First-principles data

At the DFT-PBEsol level, Cd1 Hg3 Te4 in P$\bar{4}$3m shows an energy of mixing from HgTe and CdTe in the F-43m structure of 3.278 meV/atom.
According to DFT-PBEsol, the (010) surface of Al1 Bi2 In1 in Amm2 (12.1 Å thick layer) has a mean distance to the nearest neighbour of 2.929 Å, a distance between the film's outermost nuclei of 10.05 Å and a shortest distance between two atoms of 2.854 Å.
According to DFT-PBE, a slab model of the (10$\bar{1}$0) surface of Ti (~13 Å thick, outermost Ti replaced by Ta) has a work function of 4.14 eV.
At the MACE-MPA-0 (machine-learned potential) level, the (100) surface of Al6 Ga1 in C2/m (14.1 Å thick layer) shows a surface energy of 0.85 J/m².
According to rSCAN, a neutral H interstitial in Cu1 O2 Rb3 in P2$_{1}$/c (24-atom supercell) has a net spin moment of the cell of 1 μB and a largest spin moment on one atom of 0.049 μB.
According to DFT-PBEsol, P replacing Si (8-fold site) in Sc2 Si3 Y2 in P$\bar{6}$m2 (1 in every 12 substituted) has a lattice constant a of 4.612 Å, a lattice constant c of 9.435 Å, a mean distance from the doped site to its 8 nearest neighbours of 2.898 Å and a change in volume per atom of 1.014 %.
At the DFT-PBE level, a neutral C vacancy defect in C3 Ge1 Si4 in P$\bar{4}$3m (pure-element reservoirs, 32-atom supercell) shows a formation energy of -0.84 eV.
According to optB88-vdW, Ga replacing Ge in Ge1 Si1 Sn2 in R$\bar{3}$m (25% Ga doping) has a density of states within about 0.4 eV of the Fermi level of 0.186 states/eV per atom.
According to SevenNet-l3i5 (machine-learned potential), O4 Si1 Sn1 in Cc has a shear modulus (Hill average) of 10.89 GPa, a Young's modulus (Hill average) of 27.39 GPa, a highest zone-centre vibration of the computed cell of 1086 cm⁻¹, a Poisson's ratio (Hill average) of 0.258, a longitudinal speed of sound in a polycrystal of 3.542 km/s and a transverse speed of sound in a polycrystal of 2.023 km/s.
At the HSEsol level, the (11-20) surface of In2GaAs3 in P3m1 (4.2 Å film) shows a calculated smallest direct gap of 2.358 eV.
According to DFT-PBE, In substituting for Pb in ScPb2TaO6 in Amm2 (1 in 6) (remark: doubtful) has a net spin moment of the cell of 1 μB.
At the PET-OMat-S (machine-learned potential) level, the (100) surface of In1 Ni2 Sb1 in Pmn2$_{1}$ (5.8 Å thick layer) shows a surface energy of 1.05 J/m².
At the DFT-PBE level, the (100) surface of Ag1 In1 Se2 in P4/nmm (5.9 Å thick layer) shows a work function of 4.71 eV.
According to DFT (LDA), the (11-20) surface of HfZr2S6 in P-3m1 (9.3 Å film) has a calculated smallest direct gap of 0.562 eV.
According to LDA (VWN), Ge1 Ni2 Si1 in P2$_{1}$/m has a density of states within about 0.2 eV of the Fermi level of 0.280 states/eV per atom.
According to DFT-PBEsol, Li1 Nb1 S3 in R$\bar{3}$ has a lowest optical phonon at the zone centre (negative if imaginary) of 100.0 cm⁻¹.